Calculated properties

We ran transition-state theory on HSE06-D3(BJ)//r2SCAN+rVV10 on the reaction C4H11O2Si* + H2 → C4H12O2Si + H* at a full inhibitor layer of butyltrihydroxysilane (bound by Si(nBu)(OH)3 + H* → SiC4H11O2* + H2O; 2.8 per nm²) on amorphous SiO2 film surface with an areal OH density of 4.1/nm² (1.45 nm² cell, gas at 10 Pa) (remark: r2SCAN+rVV10 missed its lab check on layers' densities and losses; one patch of a glass that a learned potential made; the slab has a lower form) and found that its Arrhenius activation energy of the reaction from the adsorbed state (250 °C) is 2.62 eV, its log10 of the rate constant of the reaction from the adsorbed state in s⁻¹ (250 °C) is -14.9, its log10 of the reverse rate constant in s⁻¹ (250 °C) is -4.2, its Arrhenius activation energy of desorption of the gaseous product (250 °C) is 1.31 eV, its log10 of the rate constant of desorption of the gaseous product in s⁻¹ (250 °C) is 6.8 and its log10 of the reaction probability per collision (250 °C) is -27.4.

When MoO2Cl2 adsorbed on bare NiSi(010), in the setting Pnma, whose b is the shortest axis (1.13 nm² cell) is calculated with RPBE//r2SCAN+rVV10 (remark: not checked against measurements; a structure isn't fully relaxed; includes a rearrangement of the surface; the adsorbed molecule has a nearly broken bond; the slab has a lower form), the molecular adsorption energy (negative if bound) is -1.71 eV.

When the reaction [C2H4S2]H* + HfCl4 → [C2H4S2]HfCl3* + HCl at a full inhibitor layer of 1,2-ethanedithiol (bound by ethanedithiol → C2H5S2* + ½ H2; 6.1 per nm²) on clean Cu(111) (1.48 nm² cell, gas at 10 Pa) is calculated with transition-state theory on r2SCAN+rVV10 (remark: not checked against measurements; the separated products may be too high; with estimated vibrations), the Arrhenius activation energy of desorption of the gaseous product (250 °C) is 0.33 eV, the log10 of the prefactor of desorption of the gaseous product in s⁻¹ (250 °C) is 14.8 and the log10 of the rate constant of desorption of the gaseous product in s⁻¹ (250 °C) is 11.6.

When the reaction O-H* + Hf(NO3)4 → O-Hf(NO3)3* + HNO3 at a full inhibitor layer of aniline (bound by aniline + OH* → C6H6N* + H2O; 4.2 per nm²), less one molecule per cell, on amorphous HfO2 film surface with an areal OH density of 6.7/nm² (1.19 nm² cell) is calculated with HSE06-D3(BJ)//r2SCAN+rVV10 (remark: not checked against measurements; from a constrained structure, not a true saddle; one patch of a glass that a learned potential made), the transition-state energy (relative to the separated reactants) is -0.14 eV, the activation barrier (from the adsorbed state) is 0.64 eV and the shift of the transition-state energy by the inhibitor (inhibited less uninhibited surface, each at its best site) is 1.35 eV.

When the reaction MoCl5 → MoCl4* + Cl* at a full inhibitor layer of octylphosphonic acid (bound by OctPO3H2 → PC8H18O3* + ½ H2; 5.0 per nm²), less one molecule per cell, on pristine (100) surface of TiN (1.78 nm² cell) is calculated with rev-vdW-DF2//r2SCAN+rVV10 (remark: not checked against measurements; an unconfirmed saddle), the transition-state energy (relative to the separated reactants) is -0.55 eV and the shift of the transition-state energy by the inhibitor (inhibited less uninhibited surface, each at its best site) is 4.28 eV.

When bis(cyclopentadienyl)nickel adsorbed on a full inhibitor layer of aniline (bound by aniline → C6H6N* + ½ H2; 1.9 per nm²) on clean Ru(0001) (1.57 nm² cell) is calculated with r2SCAN+rVV10 (remark: not checked against measurements), the molecular adsorption energy (negative if bound) is -0.89 eV.

We ran transition-state theory on optB88-vdW//r2SCAN+rVV10 on the reaction Hf(NMe2)4 → C8H23HfN4* + H* (by C-H scission; Hf(NMe2)4 = tetrakis(dimethylamido)hafnium) at a full inhibitor layer of bis(dimethylamino)dimethylsilane (bound by SiMe2(NMe2)2 → SiC4H12N* + C2H6N*; 1.3 per nm²) on bare TiSi2(001) in the C54 phase (1.57 nm² cell, gas at 10 Pa) (remark: not checked against measurements; a product has no bond to the surface, and might desorb; the slab has a lower form; with estimated vibrations) and found that its log10 of the reverse rate constant in s⁻¹ (250 °C) is 12.3.

We ran HSE06-D3(BJ)//r2SCAN+rVV10 on H2 adsorbed on hydroxylated monoclinic ZrO2(-111), with 4.5 bridging OH per nm², carrying the product of O-H* + MoO2(acac)2 → O-MoO2(acac)* + Hacac (1.33 nm² cell) (remark: not checked against measurements) and found that its molecular adsorption energy (negative if bound) is -0.19 eV.

We ran r2SCAN+rVV10 on the reaction [C6H5N]H* + HfCl4 → [C6H5N]HfCl3* + HCl at a full inhibitor layer of aniline (bound by aniline → C6H6N* + H*; 3.6 per nm²) on pristine Si–Co–Si trilayer-terminated CoSi2(111) (1.10 nm² cell) (remark: not checked against measurements; other bonds change too) and found that its reaction energy (from the separated reactants to the separated products) is 0.61 eV.

We ran r2SCAN+rVV10 on the reaction [C6H5N]H* + Ru(EtCp)2 → [C6H5N]Ru(EtCp)* + EtCpH (Ru(EtCp)2 = bis(ethylcyclopentadienyl)ruthenium) at a full inhibitor layer of aniline (bound by aniline → C6H6N* + ½ H2; 3.9 per nm²), less one molecule per cell, on Mo(110) with a (2×1) overlayer of 0.5 ML O in threefold hollow sites (1.82 nm² cell) (remark: not checked against measurements; from a constrained structure, not a true saddle) and found that its transition-state energy (relative to the separated reactants) is 4.08 eV and its activation barrier (from the adsorbed state) is 4.89 eV.

We ran optB88-vdW//r2SCAN+rVV10 on trichloro(cyclopentadienyl)hafnium adsorbed on a full inhibitor layer of butanethiol (bound by BuSH → C4H9S* + ½ H2; 6.1 per nm²) on clean W(110) (1.48 nm² cell) (remark: not checked against measurements) and found that its molecular adsorption energy (negative if bound) is -0.44 eV.

When the reaction HfCl4 → HfCl3* + Cl* at a full inhibitor layer of aniline (bound by aniline → aniline*; 1.3 per nm²), less one molecule per cell, on clean Ir(111) (1.59 nm² cell, gas at 10 Pa) is calculated with transition-state theory on rev-vdW-DF2//r2SCAN+rVV10 (remark: not checked against measurements; with estimated vibrations), the Arrhenius activation energy of the reaction from the adsorbed state (250 °C) is 0.53 eV, the log10 of the rate constant of the reaction from the adsorbed state in s⁻¹ (250 °C) is 8.0, the log10 of the reverse rate constant in s⁻¹ (250 °C) is 10.4 and the log10 of the forward rate per site in s⁻¹, ignoring the reverse reaction (250 °C) is 4.1.

We ran transition-state theory on rev-vdW-DF2//r2SCAN+rVV10 on tetrakis(dimethylamido)hafnium adsorbed on a full inhibitor layer of butanethiol (bound by BuSH → C4H9S* + H*; 2.5 per nm²), less one molecule per cell, on pristine (100) surface of TiC (1.21 nm² cell) (remark: not checked against measurements; crowded by its periodic images; with estimated vibrations) and found that its Arrhenius activation energy of molecular desorption (250 °C) is 1.74 eV, its log10 of the rate constant of molecular desorption in s⁻¹ (150 °C) is 1.7, its log10 of the rate constant of molecular desorption in s⁻¹ (250 °C) is 5.7 and its log10 of the rate constant of molecular desorption in s⁻¹ (350 °C) is 8.4.

When the reaction Ru(tmm)(CO)3 → RuC7H6O3* (in which the surface's O-H bond parts; Ru(tmm)(CO)3 = tricarbonyl(trimethylenemethane)ruthenium) on hydroxylated h-La2O3(0001) with 10.0 OH nm⁻² (1.20 nm² cell) is calculated with r2SCAN+rVV10 (remark: the slab has a lower form; the surface has many forms, and lower ones may exist), the Bader charge of the reacting O atom at the transition state is -1.23 e, the Bader charge of the reacting H atom at the transition state is 0.60 e and the Bader charge of the reacting C atom at the transition state is 1.06 e.

When the reaction Ru(EtCp)* + H2 → RuH(EtCp)* + H* (with that H on an atom that held the fragment) on amorphous Si3N4 with 4.3 NH2 and 4.3 NH per nm², carrying the product of N-H* + Ru(EtCp)(NC4H4) → N-Ru(EtCp)* + pyrrole (1.16 nm² cell, gas at 10 Pa) is calculated with transition-state theory on ωB97M-V//r2SCAN+rVV10 (remark: not checked against measurements; a higher saddle may lie on the way; a lower path may exist; its edge-sharing tetrahedra may be unusually reactive; one patch of a glass that a learned potential made; the precursor's own reaction is doubtful; the slab has a lower form), the Arrhenius activation energy of the reaction from the adsorbed state (250 °C) is 0.89 eV, the log10 of the rate constant of the reaction from the adsorbed state in s⁻¹ (250 °C) is 1.9, the log10 of the reverse rate constant in s⁻¹ (250 °C) is 3.2 and the log10 of the forward rate per site in s⁻¹, ignoring the reverse reaction (250 °C) is -5.6.

We ran rev-vdW-DF2//r2SCAN+rVV10 on the reaction C6H6N* + H2O → aniline + OH* at a full inhibitor layer of aniline (bound by aniline + OH* → C6H6N* + H2O; 3.8 per nm²) on disordered RuO2 layer on Ru(0001), with 3.8 OH per nm² (a model of ruthenium's native oxide) (1.57 nm² cell) (remark: r2SCAN+rVV10 missed its lab check on layers' densities and losses; a higher saddle may lie on the way; its electronic state is in doubt; one patch of a glass that a learned potential made) and found that its activation barrier (from the adsorbed state) is 1.20 eV and its transition-state energy (relative to the separated reactants) is 0.20 eV.